DFT results

Formula  Space group  System  Method  Remark  Result
low-density a-InGaZnO4 (ρ = 5.24 g/cm³)  -  O atom (bonded to 2 In and 2 Zn at 1.94 to 2.41 Å), quenched, defect-free, sample ID 4  r2SCAN meta-GGA  such values missed their lab check; a learned potential made the glass  oxygen-17 quadrupolar coupling C_Q 2.62 MHz; asymmetry parameter of the nuclear quadrupole interaction 0.34
wurtzite GaN with Li on 12.5% of the cation sites and Ti on 25% of the cation sites  -  stress-free, one quasi-random Ga30Ti12Li6N48 cell, single domain  r2SCAN meta-GGA  not checked against measurements  e31 -0.37 C/m2; e15 -0.12 C/m2; piezoelectric stress constant e31,f of a clamped thin film -0.87 C/m2
tetragonal molybdenum disilicide  I4/mmm  unsupported 0.59-nm-thick nanosheet with (101) faces, made, 6 atomic layers, Si termination top and bottom, bulk-truncated d_12(Si–Mo) = 0.99 Å, ordered H adatoms (7.4 nm⁻²) on the top face only  r2SCAN meta-GGA  -  z(H) − z(highest film atom) 0.86 Å; minimum distance between adsorbed H and its nearest Si neighbor 1.64 Å; minimum distance between adsorbed H and its nearest Mo neighbor 1.95 Å
clean Pt(111)  -  tetrakis(dimethylamido)hafnium adsorbed on a full inhibitor layer of aniline (bound by aniline → aniline*; 1.8 per nm²), lateral cell area: 1.67 nm²  rev-vdW-DF2//r²SCAN+rVV10  not checked against measurements  molecular adsorption energy, E(surface + molecule) − E(surface) − E(molecule) -1.00 eV
β-ZrF4(100) slab  -  reaction ZrCl2* + 2 F* → Zr vacancy + ZrF2Cl2(g) at a top Zr atom (originally bonded to 6 F), lateral cell area of 1.54 nm²  RPBE//r²SCAN+rVV10  not checked against measurements  ΔE_des of the etch product 0.13 eV
(2×1)-reconstructed Si0.5Ge0.5(100) with each dimer atom capped by a single H  -  Si atom (in F2Si; bonded to 2 F, and to Si and Ge of the surface) of reacted SiF2 (inserted into a surface Ge-Si bond), adsorbed at a surface density of 0.82 × 10¹⁴ per cm²  r²SCAN on r²SCAN+rVV10 geometries  one random arrangement of the alloy; other products may be lower  initial-state Bader charge of Si (no core hole) 1.66 e; Bader atomic charge q(Si) in the core-hole final state, hole charge counted 1.15 e; gain in QTAIM electron population of the adsorbate due to the core hole (exaggerates the charge transfer) 1.28
orthorhombic Ba3Sn5  Cmcm  r²SCAN meta-GGA geometry, axes labelled c, a, b from longest to shortest  PBEsol + Boltzmann transport with a constant relaxation time  the same calculation in r2SCAN missed its lab check on Hall coefficients for a constant mean free path  ordinary R_H (B ∥ a, B → 0, 295 K) 10.4 ×10⁻¹⁰ m³/C; ordinary low-field Hall coefficient R_H for B ∥ b at 295 K (negative for electrons) 14.7 ×10⁻¹⁰ m³/C; 295 K low-field ordinary Hall coefficient (B along c, electrons negative, holes positive) -2.79 ×10⁻¹⁰ m³/C; low-field ordinary Hall constant at 295 K, averaged over field directions (positive if hole-like) 7.45 ×10⁻¹⁰ m³/C
initially bare Mo(110), after adsorbing 4.8 N per nm²  -  reaction 1/2 N2(g) → N(surface), 0.84 nm² cell  rev-vdW-DF2//r²SCAN+rVV10  r2SCAN+rVV10 missed its lab check  mean energy change of the reaction on going from zero to this coverage -1.87 eV; mean reaction energy between 3.6 nm⁻² and this coverage -1.85 eV
vitreous Si4O5N2  -  one CO2 molecule, at one supercell's bottleneck, ringed by 6 Si, 3 N and 3 O atoms and centred 1.77 Å from the nearest atom of the empty host, with a closest C–O contact of 2.40 Å  PBE0-D3(BJ) on r²SCAN+rVV10 geometries  not checked against measurements; a learned potential made the glass; for the intact gas, which may also react with the glass  energy barrier for permeation from the gas phase to the highest saddle point on the most favourable path through the glass 1.42 eV; percolation barrier for diffusion through the glass, measured from the deepest site 1.86 eV
gas-phase reaction RhCp(C4H6) → RhCp + butadiene  -  C4H6: butadiene  a collision-limit estimate on r²SCAN-D4//PBE0-D3(BJ)  not checked against measurements  common logarithm of an upper bound on the high-pressure-limit rate constant in s⁻¹ at 200 °C -17.8; common logarithm of an upper bound on the high-pressure-limit rate constant in s⁻¹ at 300 °C -11.2; common logarithm of an upper bound on the high-pressure-limit rate constant in s⁻¹ at 400 °C -6.5
the aqueous equilibrium [Ga(H2O)6]³⁺ + C6H5O3⁻ ⇌ [Ga(C6H5O3)(H2O)4]²⁺ + 2 H2O  -  ligand, in any protonation state: maltolate  r²SCAN-D4/SMD//B3LYP-D4 with no outer waters  the same calculation in ωB97M-V/SMD missed its lab check; the method's mean absolute error on like measurements is 8.8 log units  decadic logarithm of the complexation constant at 25 °C 26.0
hydrogenated amorphous silicon nitride (SiN:H) with 20% H (modelled as Si44N62H26)  -  reaction Si-N + H2O → Si-OH + H-N of one molecule with one Si-N bond, at one 1.79 Å bond picked for a low transition state and for a low product, with the attacked Si bonded to 1 H and 3 N, and the leaving N to 1 H and 2 Si at angles of 109° and 136° to the bond, with the molecule beside it, before it reacts  r²SCAN+rVV10  the glass is a bond-switching model  separation between the Si under attack and the departing N 1.77 Å; d(Si–O) between the attacked atom and the O from the molecule 3.30 Å; interatomic distance between the reacting molecule's O and the migrating H 0.98 Å; distance between the leaving-group nitrogen and the transferring hydrogen 2.96 Å
Ta(NMe2)5 adsorbed on fluorinated monoclinic ZrO2(-111), with 18.0 F per nm²  -  non-dissociative adsorption, θ = 0.75 nm⁻²  HSE06-D3//r²SCAN+rVV10  not checked against measurements; the surface is metastable, as it has a lower form; a bond of the surface opens  adsorption energy (negative if bound) -1.88 eV
a-SiO2 with F at an areal density of 4.1 × 10¹⁴ cm⁻²  -  etch step (*O)2SiF2 + CF4(g) → (*O)SiF3 + *OCF3 (CF4 breaking the Si-O back bond), cleavage of the 1.61 Å bond of the Si initially coordinated by F at 1.56 and 1.58 Å and O at 1.60 and 1.61 Å, cell area 1.45 nm²  HSE06-D3(BJ)//r²SCAN+rVV10  r2SCAN+rVV10 missed its lab check on barriers; one patch of a glass that a learned potential made; one site of one small amorphous model; the surface is metastable, as it has a lower form  E_a (from the adsorbed state) 3.46 eV; transition-state energy relative to the separated reactants 3.24 eV; activation energy of the reverse reaction 3.02 eV; effective barrier (largest energy rise from an earlier to a later state along the pathway) 3.46 eV
intermediate in the oxidative addition reaction RhCl(PF3)2 + SiH4 → RhH(SiH3)Cl(PF3)2 in the gas phase  -  singlet, both breaking and forming bonds present  ωB97M-V//ωB97X-D3(BJ)  not checked against measurements  298 K enthalpy referenced to the isolated reactants -77.6 kJ mol⁻¹
amorphous In-Ga-Zn oxide (In:Ga:Zn = 1:2:1)  -  O atom (bonded to 2 In and 1 Ga; 3.04 Å from the defect) at interstitial H (charge +1; as a hydroxyl; nearest metals Ga at 2.4 Å, In at 2.6 Å, In at 2.7 Å, In at 2.9 Å and In at 3.0 Å)  HSE06 on r²SCAN geometries  such values missed their lab check; a learned potential made the glass  oxygen-17 quadrupolar coupling C_Q 4.29 MHz